Computed values

ordered CdSe₀.₅Te₀.₅ (P3m1) by AM05 -> lowest optical-branch frequency at the BZ center (negative for an imaginary mode) 31.34 cm^-1
ordered Cd₀.₈Hg₀.₂S (Imm2), +2% (001) biaxial strain by Stillinger-Weber (force field) -> lowest optical-branch frequency at the BZ center (negative for an imaginary mode) 66.13 cm^-1
ordered AlP₀.₇₅As₀.₂₅ (Amm2), +2.4% [010] uniaxial strain, lateral dimensions fixed by DFT-PBEsol -> lowest optical-branch frequency at the BZ center (negative for an imaginary mode) 85.80 cm^-1
ScInGa₂O₆ (R3) by MACE-MPA-0 (machine-learned potential) -> lowest optical-branch frequency at the BZ center (negative for an imaginary mode) 140.9 cm^-1
wurtzite CdSe (P63mc) by PBE+D3(BJ) -> lowest optical-branch frequency at the BZ center (negative for an imaginary mode) 26.03 cm^-1
tin disulfide, two-dimensional crystal, in-plane strain: +3%, biaxial by DFT-PBEsol -> lowest optical-branch frequency at the BZ center (negative for an imaginary mode) 194.1 cm^-1
ordered Ga₀.₅Al₀.₅P (Pmc2₁), +2.4% [001] uniaxial strain, lateral dimensions fixed by DFT-PBEsol -> lowest optical-branch frequency at the BZ center (negative for an imaginary mode) 76.90 cm^-1, ε∞ (isotropic average) 9.519, long-wavelength refractive index n∞ averaged over polarisation directions 3.085
TiRuNiIr (P4mm) by PET-OMat-S (machine-learned potential) -> lowest optical-branch frequency at the BZ center (negative for an imaginary mode) 125.4 cm^-1
Mn₄C₂AsCl (P6̄m2) by SevenNet-0 (machine-learned potential) -> lowest optical-branch frequency at the BZ center (negative for an imaginary mode) -78.82 cm^-1
HfSi₅Ge₆ (C2) by DFT-PBEsol -> lowest optical-branch frequency at the BZ center (negative for an imaginary mode) 46.48 cm^-1
SrSnO3 (Imma), -4.5% biaxial strain in the (001) plane, other dimensions held by DFT-PBEsol -> lowest optical-branch frequency at the BZ center (negative for an imaginary mode) 106.2 cm^-1, ε∞ (isotropic average) 4.177, long-wavelength refractive index n∞ averaged over polarisation directions 2.044
ruthenium diselenide (Pa3̄) by optB88-vdW -> lowest optical-branch frequency at the BZ center (negative for an imaginary mode) 130.9 cm^-1